Calculated properties

Task: estimate the harmonic transition-state theory on r2SCAN+rVV10//rev-vdW-DF2 result for the reaction CH3CH2I* → CH2CH2I* + H* on Ru(0001) precovered with 0.6 p-cymene per nm² (1.59 nm² cell, cymene: p-cymene) (remark: the same calculation in rev-vdW-DF2 missed its lab check on clean surfaces' barriers; the saddle is mainly another motion than the bond's breaking; may be too fast, as any rise to the separated fragments isn't counted; a reactant or product has no intact minimum; further bonds break past the saddle).
Answer: log₁₀ of the forward rate constant kf (s⁻¹) at 200 °C 11.3, log₁₀ of the forward rate constant kf (s⁻¹) at 300 °C 11.6 and log₁₀ of the forward rate constant kf (s⁻¹) at 400 °C 11.9

Task: estimate the PBEsol ΔSCF on r2SCAN+rVV10 geometries result for a Ti atom (in C9H17N2O3Ti; bonded to 2 N and C, and to O of the surface) of the adsorbed product of the step O-Ti(C5H5)(NMe2)2* + O3 → O-Ti(NMe2)2(C5H5O3)* (earlier: TiCp(NMe2)3 binds at O-H and loses NMe2 as HNMe2) on α-cristobalite SiO2(101) with 4.9 single silanols per nm² (coverage 0.61 per nm²) (remark: its lab check passed, but had no case like this; its calibration, in a metal, may not carry over; the product may have lower forms; less sure for a transition metal in a compound).
Answer: Ti 2p3/2 binding energy (referenced to the vacuum level of the adsorbate-free surface, calibrated to one measured line) 461.70 eV

Task: estimate the DFT-r2SCAN result for an O atom (bonded to 4 In; 2.93 Å from the defect) at an O vacancy with one H 3.9 Å away (charge -1; as H on metal; the missing O was bonded to 1 In, 2 Ga and 1 Zn; the metals nearest to the vacant site are Ga at 1.8 Å, In at 2.0 Å, In at 2.2 Å, Zn at 2.5 Å and In at 3.2 Å) in amorphous In-Ga-Zn oxide (In:Ga:Zn = 1:2:1) (remark: not checked against measurements; a learned potential made the glass; the structure isn't a minimum in HSE06; metals trap two of the electrons, and in HSE06 such forms are almost never as stable as charge +1; without the cell's charged background, about 0.2 eV higher per unit of positive charge; with the core hole its sign may differ).
Answer: initial-state O 1s core-level binding energy shift relative to the O average in the defect-free film -0.24 eV and O 1s binding energy shift without final-state effects, relative to the same atom in the absence of the defect -0.21 eV

Task: estimate the HSE06 on r2SCAN geometries result for an In atom (bonded to 5 O; to 6 O without the defect; 2.61 Å from the defect) at an O vacancy (charge 0; the missing O was bonded to 2 In and 2 Ga; nearest metals Ga at 1.8 Å, In at 1.9 Å, Ga at 2.4 Å, In at 2.6 Å and Ga at 3.4 Å) in low-density amorphous structure of InGaZnO4 at 5.53 grams per cubic centimetre (remark: such values missed their lab check, which had only other elements; a learned potential made the glass; the sign means little, as η is near 1).
Answer: ¹¹⁵In quadrupole coupling C_Q (eQV_zz/h) -197 MHz

Task: estimate the r2SCAN+rVV10 result for a surface Ga atom (bonded to 4 O, and to O of the adsorbate; 1.9 Å below the adsorbate-free surface's top heavy atom) beside reacted atomic O (turned into HO2 (with OH from the slab, on Ga)) on hydroxylated (010) surface of β-Ga2O3 with OH densities of 5.8 nm⁻² (terminal) and 5.8 nm⁻² (bridging) (coverage 0.73 per nm²) (remark: other products may be lower).
Answer: d_min(Ga–O) 1.87 Å, longest Ga–O bond length 2.02 Å and r(Ga_surf–O_ads) 1.88 Å

Q: What does DFT-PBEsol give for polar orthorhombic (Pca21) HfO2 with Y on 12.5% of the cation sites and compensating vacancies on 3.12% of the O sites ((001) film at -2% biaxial strain, one quasi-random Hf28Y4O62 cell, uniform polarization reversal with the polar and spacer layers swapping roles) (remark: the same calculation in r2SCAN+rVV10 missed its lab check; includes an atom's hop to another site; real films switch at far lower fields)?
A: The theoretical intrinsic coercivity from the steepest slope of the polarization-reversal path, forward is 11.4 MV/cm and the Ec,int from the path's maximum slope, backward direction is 3.2 MV/cm.

Q: What does LAK on r2SCAN geometries give for crystalline InGaZnO4 (R3m) containing 7.7×10²⁰ cm⁻³ of substitutional W on 6.25% of the Ga positions (crystal with Ga and Zn in separate layers, periodic array of neutral dopants, at the undoped r2SCAN lattice, site symmetry 3m, no spin-orbit coupling) (remark: not checked against measurements; another form is close in energy, and other methods may prefer it; one dopant per cell can't show mixed charge states)?
A: The n/ND is 1.

Task: estimate the TASK on r2SCAN geometries result for MgZnO2 (space group 26, Pmc2₁) with an In concentration of 6.6×10²⁰ cm⁻³ on Zn sites (3.12% of them) (ordered alloy, periodic array of neutral dopants, at the undoped r2SCAN lattice, no spin-orbit coupling) (remark: the same calculation in HSE06 missed its lab check).
Answer: calculated band gap change of the undoped host at the same electron concentration in a jellium background -0.048 eV, increase in the absorption threshold energy on adding the same number of electrons to the undoped host in jellium 0.652 eV, electron optical mass in the jellium-doped pure host at equal carrier density 0.456 mₑ and bare plasma frequency ωp of the dopant-free host with equally many electrons in jellium 1.41 eV

Task: estimate the r2SCAN+rVV10 result for a free-standing (0001) film of 7 cation layers cut from wurtzite (P63mc) ZnO (2×2 cell, with 2 × (OH⁻ added on the positive face and H⁺ added on the negative face), doped with 1 Be for Zn per 36 Å² cell, dopants in the outermost cation layer at the polarization's positive face) (remark: not checked against measurements).
Answer: average ECN of Be 3.0, average Be bond length 1.601 Å, mean Bader charge qB of beryllium 1.73 e and mean change in the vectors of bonds distant from the dopant sites 0.01 Å

Q: What does transition-state theory on HSE06-D3(BJ)//r2SCAN+rVV10 give for the reaction O-H* + AlHMe2 → O-AlMe2* + H2 (first ligand exchange) on hydroxylated α-Al2O3(0001), with 15.3 bridging OH per nm² (1.37 nm² cell) (remark: r2SCAN+rVV10 missed its lab check on barriers; a higher saddle may lie on the way; other bonds change too)?
A: The log_10 k(100 °C) for barrier crossing by the adsorbed reactant (k in s⁻¹) is 7.6, the log_10 k(200 °C) for barrier crossing by the adsorbed reactant (k in s⁻¹) is 8.7, the log_10 k(300 °C) for barrier crossing by the adsorbed reactant (k in s⁻¹) is 9.4 and the log_10 k(400 °C) for barrier crossing by the adsorbed reactant (k in s⁻¹) is 9.8.

Q: What does harmonic transition-state theory on r2SCAN+rVV10//rev-vdW-DF2 give for the surface step Al(CH3)2Cl* + CuI* → Al(CH3)2ClI* + Cu* on the Al/Cu-terminated (001) surface of η2-CuAl, indexed with b < c < a (remark: the same calculation in rev-vdW-DF2 missed its lab check on barriers; no saddle was found on the path; further bonds break past the saddle)?
A: The log10 of the forward reaction rate per site in s⁻¹ at unit coverages and 200 °C is 0.5, the log10 of the forward reaction rate per site in s⁻¹ at unit coverages and 300 °C is 3.0, the log10 of the forward reaction rate per site in s⁻¹ at unit coverages and 400 °C is 4.7 and the log10 kb (s⁻¹ per site, unit coverages) at 300 °C is 10.9.

Q: What does r2SCAN on HSE06 geometries give for the Sc_Hf–N_O pair in monoclinic hafnia [P2_1/c, No. 14] (charge +1, spin 1/2, on the O site with 3 Hf at a mean 2.08 Å, about C1 symmetry, nucleus: Sc with 6 O at 2.05 to 2.26 Å and 1 N at 2.13 Å, part of the defect, 2.13 Å from the atom with the most spin)?
A: The N↑ − N↓ in the atom's Voronoi cell is -0.005 electrons.

Task: estimate the harmonic transition-state theory on rev-vdW-DF2 result for the reaction Ti(N(CH3)2)2Cl2* + H* → Ti(N(CH3)2)Cl2* + HN(CH3)2* on Si/Ti-terminated C54-TiSi2(131) (axes a < b < c) (remark: this method missed its lab check on barriers).
Answer: log10 of the forward reaction rate per site in s⁻¹ at unit coverages and 200 °C 1.0, log10 of the forward reaction rate per site in s⁻¹ at unit coverages and 300 °C 3.3, log10 of the forward reaction rate per site in s⁻¹ at unit coverages and 400 °C 4.9 and log10 kb (s⁻¹ per site, unit coverages) at 300 °C -7.0

Q: What does r2SCAN+rVV10 give for one H2O molecule on an unsupported monolayer of h-BN perforated by an N-centred four-atom vacancy cluster with 6 singly H-capped rim atoms (remark: r2SCAN+rVV10 missed its lab check on the few such cases measured)?
A: The energy at the top of the permeation barrier, measured from the gas-phase level is 0.43 eV, the physisorption energy (negative if bound) is -0.420 eV and the diffusion barrier through the sheet, starting from the physisorption site is 0.85 eV.

Task: estimate the RPBE//rev-vdW-DF2 result for the CH2CH* + O* → CH2C* + OH* step on the (100) surface of Rh (remark: not checked against measurements).
Answer: reaction energy with each species adsorbed separately -0.53 eV

Q: What does HISS give for Au on Zn's site in zinc-blende ZnSe [F-43m] (net spin 2 μB at charge +1 and 1 μB at charge 0)?
A: The mass-weighted displacement ΔQ between charge states +1 and 0 is 5.84 amu^½ Å and the maximum atomic displacement between charge states +1 and 0 is 0.31 Å.

Q: What does PBEsol ΔSCF on r2SCAN+rVV10 geometries give for a Cl atom (in Cl5Si2; bonded to Si; one of 5 alike) of the adsorbed product of the step O-H* + Si2Cl6 → O-Si(SiCl3)Cl2* + HCl (SiCl3 = trichlorosilyl) on TiN(111), with a full layer of O in the places of the next N, and H on one O in three (coverage 1.08 per nm²) (remark: its lab check passed, but had no case like this; an idealized termination; the product may have lower forms; the hole is probably overscreened in this small cell; a charge-transfer final state, so the main line may lie higher)?
A: The EB(Cl 2p3/2) (EF = 0, calibrated to one experimental line) is 200.45 eV.

Task: estimate the G0W0@ωB97X-D3(BJ)//ωB97X-D3(BJ) result for gaseous Ru(PhEt)(dmbd) (name: (2,3-dimethylbutadiene)(ethylbenzene)ruthenium) (remark: not checked against measurements).
Answer: binding energy of occupied level 13 counted down from the HOMO, degenerate levels counted once 13.4 eV, binding energy of occupied level 14 counted down from the HOMO, degenerate levels counted once 13.9 eV, binding energy of occupied level 15 counted down from the HOMO, degenerate levels counted once 13.9 eV, binding energy of occupied level 16 counted down from the HOMO, degenerate levels counted once 14.6 eV, binding energy of occupied level 17 counted down from the HOMO, degenerate levels counted once 14.7 eV and binding energy of occupied level 18 counted down from the HOMO, degenerate levels counted once 15.1 eV

Task: estimate the harmonic transition-state theory on optB88-vdW//rev-vdW-DF2 result for the reaction Hf(CpH)(NH2)Cl2* → Hf(CpH)(NH2)Cl* + Cl* on Hf/N-terminated HfN(100) (remark: the same calculation in rev-vdW-DF2 missed its lab check on barriers).
Answer: log₁₀ of the forward rate constant kf (s⁻¹) at 200 °C 10.1, log₁₀ of the forward rate constant kf (s⁻¹) at 300 °C 10.6, log₁₀ of the forward rate constant kf (s⁻¹) at 400 °C 10.9 and log10 kb (s⁻¹ per site, unit coverages) at 300 °C 9.5

Task: estimate the result of a mean-field microkinetic model on rev-vdW-DF2 (worse than guessing on published processes) for thermal ALD of Mo on Mo(110) from Mo(PhMe)2, then O2, then CH3OH (doses: 10 Pa for 2 s then 100 Pa for 10 s then 100 Pa for 10 s, with 5 s purges) (remark: this model missed its lab check; depends on steps whose barriers are unknown; the model has no sink for the precursor's carbon, so any that stays limits growth; saturation is unsure, as dense layers rebuild the surface; no growth of Mo; that may be false, as this functional puts deposition too far uphill).
Answer: net per-cycle Mo growth at 100 °C 0.15 atoms/nm², net per-cycle Mo growth at 300 °C 0.11 atoms/nm² and net per-cycle Mo growth at 400 °C 0.12 atoms/nm²

Q: What does DFT (LDA) give for La-doped antipolar orthorhombic Pbca HfO2 with 12.5% La on the cation sites and 3.12% charge-compensating O vacancies on the O sites (clamped to the polar phase's (001) plane at +2% biaxial strain, in its own lowest orientation, one quasi-random Hf28La4O62 cell) (remark: not checked against measurements; the polar phase is strongly distorted)?
A: The energy relative to the polar orthorhombic Pca2_1 film is -15.9 meV per formula unit.

Q: What does DD-PBE0 on HSE06 geometries give for the Zn_Ga–Mn_Ga pair in wurtzite gallium(III) nitride (charge -1, spin 2, about Cs symmetry, nucleus: N with 1 Mn at 1.89 Å, 2 Ga at 1.91 Å and 1 Zn at 2.09 Å, 1.89 Å from the atom with the most spin) (remark: the sign means little, as η is near 1)?
A: The CQ(¹⁴N) is 1.03 MHz.

Q: What does B3LYP-D4/C-PCM with 12 explicit outer waters give for aqueous [Bi(SO4)(OH)(H2O)6] (square antiprismatic, singlet, ligand bound by 1 sulfuryl O; ligand, in any protonation state: sulfate)?
A: The ⟨d(Bi–O_sulfuryl)⟩ is 2.440 Å, the mean Bi–O(hydroxo) distance is 2.248 Å, the Bi–water bond distance (avg.) is 2.621 Å, the number of solute–outer water hydrogen bonds with the solute as donor is 9 and the number of hydrogen bonds accepted from outer-sphere water molecules is 9.

Q: What does r2SCAN+rVV10//rev-vdW-DF2 give for Si2Cl6* → SiCl2SiCl3* + Cl* over Si-terminated TaSi2(10-12) in the presence of 2.6 N(CH3)2 per nm² (1.53 nm² cell) (remark: the same calculation in rev-vdW-DF2 missed its lab check on clean surfaces' barriers)?
A: The transition-state energy relative to the adsorbed reactant is 1.32 eV, the ETS − E(gas-phase reactant) is 0.64 eV and the difference in gas-referenced transition-state energy between the covered and clean surfaces (covered − clean) is 0.76 eV.